Calculated properties

Task: estimate the HSE06 result for the monoclinic LaIn$_{3}$Bi$_{2}$(0 0 1) surface [C2/c] (t$_{film}$ = 9.2 Å) (remark: doubtful: it includes the strain energy of another functional's geometry).
Answer: surface energy 0.3 J/m2

Task: estimate the HISS+SOC result for the (110) surface of LiScPdSn [F-43m] (9.1 Å film) (remark: doubtful: it includes the strain energy of another functional's geometry).
Answer: surface energy 1.2 J/m2

Task: estimate the PBEsol result for the tetragonal MgY$_{2}$Ga$_{2}$(1 0 0) surface [P4/mbm] (t$_{film}$ = 11.0 Å).
Answer: surface energy 1.4 J/m2

Q: What does PET-OMat-S (machine-learned potential) give for the (100) surface of Mn3Al2B2 [Cmmm] (5.7 Å film) (remark: doubtful: the cells may differ in a second way, such as a distortion that only some of them made, so their differences needn't come from the stated change)?
A: The surface energy is 2.6 J/m2.

Task: estimate the HSE06 result for the orthorhombic TaPd$_{3}$(1 0 0) surface [Pmmn] (t$_{film}$ = 4.5 Å) (remark: doubtful: it includes the strain energy of another functional's geometry).
Answer: surface energy 1.8 J/m2

Task: estimate the HSE06 result for the cubic Cs$_{2}$AgRhF$_{6}$(1 1 0) surface [Fm$\bar{3}$m] (t$_{film}$ = 12.4 Å).
Answer: surface energy 0.3 J/m2

Q: What does r2SCAN give for the (010) surface of PtNiCu6 [C2/m] (5.5 Å film)?
A: The surface energy is 1.9 J/m2.

Q: What does HISS give for the orthorhombic Ni$_{3}$Sn$_{2}$Sb(1 0 0) surface [Cmcm] (t$_{film}$ = 17.7 Å) (remark: doubtful: it includes the strain energy of another functional's geometry)?
A: The surface energy is 1.4 J/m2.